{"formula": "LiNbO3", "sg": "C2/c", "xc": "r²SCAN", "formation enthalpy [eV atom⁻¹]": -2.74, "experiment": "LiNbO3 (R3c): formation enthalpy -1338 kJ/mol, or -2.774 eV/atom"}